HSE06 on r²SCAN+rVV10 geometries predicts that a free-standing (101) film of 8 cation layers cut from polar orthorhombic (Pca21) Hf0.5Zr0.5O2 (polar axis c, Hf and Zr in alternate planes, at -1.5% biaxial strain, with 1 × (OH⁻ added on the positive face and H⁺ added on the negative face) per 36 Å² cell) (remark: not checked against measurements; the bare film is only metastable) has an E(products) − E(reactants) per pair of charges put on the faces when the bare slab takes up H2O of -3.195 eV.

HSE06 gives the Rh_i defect in ZB gallium arsenide (lowest formation energy configuration for each q) a change in defect formation energy at -1.5% volumetric strain under hydrostatic deformation, charge state 0 of 66 meV, a change in defect formation energy at +1.5% volumetric strain under hydrostatic deformation, charge state 0 of -62 meV, a change in defect formation energy at -2% biaxial strain in the (001) plane, most favorable orientation, charge state 0 of -40 meV, a change in defect formation energy at +2% biaxial strain in the (001) plane, most favorable orientation, charge state 0 of -172 meV, a formation enthalpy change of the defect in charge state 0 with uniaxial loading along [110] to -1% strain, preferred orientation of -18 meV and a formation enthalpy change of the defect in charge state 0 with uniaxial loading along [110] to +1% strain, preferred orientation of -41 meV.